crystal & space group & system & theory & remark & A$_{iso}$(⁸⁹Y) [MHz] & A$_{dip}$(⁸⁹Y) (A∥ = A$_{iso}$ + 2A_dip) [MHz] \\
\hline
cubic Y2O3 & Ia-3 & Ca on Y's site next to Ca on Y's site, charge -1, spin 1/2, on the Y site with 6 O at a mean 2.28 Å and the Y site with 6 O at a mean 2.28 Å, about C1 symmetry, nucleus: Y with 6 O at 2.25 to 2.29 Å, 2.29 Å from the atom with the most spin & PBEsol on HSE06 geometries & this charge is never the stable one; the isotropic part lacks core polarization & 6.30 & 0.16 \\